bare m-HfO2(-111) surface, F atom (bonded to C; one of 3 alike) of intact adsorbed CF3COOH, 0.76 nm⁻² coverage
functional: PBEsol ΔSCF on r2SCAN+rVV10 geometries
remark: its lab check passed, but had no case like this; at best metastable, as a reacted form is lower; a bond of the surface opens
EB(F 1s) (adsorbate-free surface E_vac = 0, calibrated to one experimental line): 692.86 eV